an O vacancy in amorphous In-Zn oxide (In:Zn = 1:3), 153-atom sample no. 7 by HSE06 (relaxed in HSE06) (remark: a learned potential made the glass; not checked against measurements; the RPA puts such levels lower in energy) → CTL (+2/0) depth from the CBM, most stable site at each charge -0.32 eV
O at an interstitial site in amorphous Ga-Zn oxide (Ga:Zn = 1:2 at. ratio), site relaxing to a peroxide at q = 0, d(O–Ga) = 1.89 Å and d(O–Zn) = 2.03 Å on the first O, d(O–Zn) = 2.05, 2.23, 2.24 Å on the second by HSE06 (remark: a learned potential made the glass; not checked against measurements, and a related check on crystals missed; a single hole may be bound too weakly; one site in one model) → trap depth Ec − Et (0/−) 1.24 eV, trap depth Ec − Et (−/2−) 1.51 eV, trap level Et − Ev (0/−) 1.52 eV, trap level Et − Ev (−/2−) 1.25 eV